Computed values

Calculations on AlCuTi (No. 107) with GGA-PBEsol yield an elastic constant C13 of 110.9 GPa, an elastic constant C33 of 183.7 GPa, an elastic constant C44 of 111.8 GPa, a Drude plasma energy (mean over directions) of 3.784 eV, a Drude plasma energy (in the basal plane) of 3.568 eV and a Drude plasma energy (along c) of 4.182 eV.